r²SCAN gives a (010)-oriented MgLa2RhO6 surface (P21/c, monoclinic) (5.6 Å slab) an ionization potential of 5.1 eV.

GGA-PBEsol predicts that a (110)-oriented Tl4ZrTe4 surface (C2/m, monoclinic) (8.1 Å slab) has an ionization potential of 4.5 eV.